Simulation summary

compound	system	functional	shortest Ru(adsorbate)–Ru(surface) bond length [Å]	shortest adsorbate-to-substrate C–Ru bond distance [Å]	shortest adsorbate-to-substrate O–Ru bond distance [Å]	d_max(Ru-C) within the adsorbate [Å]	r_max(C–C), adsorbate-internal bonds [Å]	d_max(C-O) within the adsorbate [Å]
Ru(C2H5)Cp(CO)2 adsorbed on Ru(0001) precovered with 1.3 (Cp) per nm²	supercell area of 1.59 nm²	rev-vdW-DF2	2.77	1.94	2.23	2.31	1.52	1.25